Calculated properties

Hf2GaN (space group R-3m) / SCAN+rVV10 / density of states N(E) averaged over approximately E_F ± 0.4 eV: 0.327 states/eV per atom